Calculated properties

Nb3Pt deposited on a-SiO2 by r²SCAN (remark: a learned potential made the glass) → effective gate work function φm,eff 4.12 eV, workfunction of the detached gate metal 3.97 eV, work of separation W_sep without relaxation 1.79 J/m^2